DFT results

With HSEsol, we obtain for a Ga-for-Si substitution (GaSi) in trigonal C5Mo4SiW2 (P3m1) (site fraction 1/4) a D(E) averaged from about 0.4 eV below to about 0.4 eV above EF of 0.261 states/eV per atom. With PBEsol, we obtain for the (11-20) face of hexagonal BaGePd2 (P6_3/mmc) (8.8-Å-thick slab) a surface energy of 0.96 J m-2. With HSE12, we obtain for the (100) face of tetragonal Al2AsCuSe2 (I-4m2) (9.9-Å-thick slab) a computed lowest direct bandgap of 0.774 eV. With HSE06, we obtain for cubic CInZr3 (Pm-3m) an incompressibility of 144 GPa. Calculations on Hg substituting for Zn in CdZnO2 (P-4m2) (1 in 8) with HSE06 (remark: doubtful: it includes the strain energy of another functional's geometry) yield a substitutional energy of 2.90 eV. With r2SCANh, we obtain for monoclinic BGa4In2P7 (Cm) a computed maximum gap around the Fermi energy of 1.480 eV and a computed HOMO-LUMO gap of 1.480 eV. Calculations on tetragonal Hg7STe6 (I-4m2) with r2SCAN yield a cell parameter a of 4.600 angstrom and a lattice parameter c of 45.03 angstrom. With HSE06, we obtain for a (100) film of YMn2GeSi (about 8 Å thick) a computed energy gap of 0.00 eV.